* Sr3CaAg2 in C2/m: DFT-r2SCAN V/N 38.8 Å^3/atom
* Sr2Ag5Ga3 in P-4m2: DFT-r2SCAN V/N 22.1 Å^3/atom
* Pd8Cu2Se in Immm: DFT-r2SCAN V/N 15.0 Å^3/atom
* C8H16LiNO in P-1: r2SCAN+rVV10 V/N 8.4 Å^3/atom